Compound, Symmetry, Method, Range-separation parameter [Å⁻¹]
CaPb(CN2)2, R-3m, a fit to the RPA's screening (on r2SCAN's bands), 1.27
cubic CaI3Tl, Pm-3m, a fit to the RPA's screening (on r2SCAN's bands), 1.11
Ba2MgPoO6, Fm-3m, a fit to the RPA's screening (on r2SCAN's bands), 1.41
hexagonal Ge2SSe, P63mc, a fit to the RPA's screening (on r2SCAN's bands), 1.22
orthorhombic PbSe, Cmcm, a fit to the RPA's screening (on r2SCAN's bands), 1.19
spinel Al2S4Zn, -, a fit to the RPA's screening (on r2SCAN's bands), 1.31
cubic MgS4Zn3, P-43m, a fit to the RPA's screening (on r2SCAN's bands), 1.26
triclinic Cl3I3O7S2, P1, a fit to the RPA's screening (on r2SCAN's bands), 1.20
monoclinic Be4MgSe4Te, P21, a fit to the RPA's screening (on r2SCAN's bands), 1.24
tetragonal AcO4Ta, I41/a, a fit to the RPA's screening (on r2SCAN's bands), 1.40
CaSnSe2, R-3m, a fit to the RPA's screening (on r2SCAN's bands), 1.20
rhombohedral ClOY, R-3m, a fit to the RPA's screening (on r2SCAN's bands), 1.36
cubic F6LiRb2Y, Fm-3m, a fit to the RPA's screening (on r2SCAN's bands), 1.43
orthorhombic AgInS2, Pna21, a fit to the RPA's screening (on r2SCAN's bands), 1.23
cubic Cl4Na3Tl, Pm-3m, a fit to the RPA's screening (on r2SCAN's bands), 1.16
ilmenite-type MgO3Sn, R-3, a fit to the RPA's screening (on r2SCAN's bands), 1.44
tetragonal AlNaS2, I-42d, a fit to the RPA's screening (on r2SCAN's bands), 1.18
vacancy-ordered double perovskite Cl6Cs2Te, -, a fit to the RPA's screening (on r2SCAN's bands), 1.23
cubic Cl6CuInRb2, Fm-3m, a fit to the RPA's screening (on r2SCAN's bands), 1.20
chalcopyrite CaGeN2, -, a fit to the RPA's screening (on r2SCAN's bands), 1.40
trigonal Ca3In2Te4, P-3m1, a fit to the RPA's screening (on r2SCAN's bands), 1.15
tetragonal InRbSe2, I4/mcm, a fit to the RPA's screening (on r2SCAN's bands), 1.19
ε-GaSe, -, a fit to the RPA's screening (on r2SCAN's bands), 1.20
rock-salt SrTe, -, a fit to the RPA's screening (on r2SCAN's bands), 1.16